Computed values

At the r²SCAN level, tetragonal SrAg₂SnGe (I4mm) shows an absorption cross section per unit volume of a small sphere in water from 400 to 700 nm of 16 μm²/μm³ and an absorption cross section per unit volume of a small sphere in water from 700 to 1350 nm of 12 μm²/μm³.